DFT results

compound & space group & system & theory & remark & result \\
\hline
ruthenium monosilicide & Pm3̄m & Nb atom occupying a Si lattice site (Nb_Si) & r2SCAN & - & Bader charge of Nb 1.40 e; magnetic moment of Nb 0 μB; relaxation volume 7.8 Å³; shortest Nb-Ru distance 2.59 Å; shortest Nb-Si distance 2.93 Å \\
baddeleyite (zirconium dioxide) & - & Nb atom occupying a Zr lattice site next to a vacant O site (Nb_Zr–Va_O), charge +1, on the O site with 3 Zr at 2.05 to 2.16 Å, atom: Nb with 6 O at 1.90 to 2.31 Å, part of the defect & r2SCAN & the vacancy's electrons may be shared out unevenly & Bader charge of Nb (ground state) 2.18 e \\
monoclinic hafnia & - & Lu atom occupying a Hf lattice site next to a Nb atom occupying a Hf lattice site (Lu_Hf–Nb_Hf), charge 0, atom: Nb with 7 O at 1.89 to 2.25 Å, part of the defect & r2SCAN & - & Bader charge of Nb (ground state) 2.83 e \\